Calculated properties

AgCuPdTa (P4/nmm) | PBEsol (remark: doubtful) | mixing energy relative to TaAg₂Cu and TaPd₂Cu in the P4/mmm structure: 0.092 meV per atom
AgCu₂Pd₃Ta₂ (I4/mmm) | N12 (remark: doubtful) | mixing energy relative to TaAg₂Cu and TaPd₂Cu in the P4/mmm structure: 2.573 meV per atom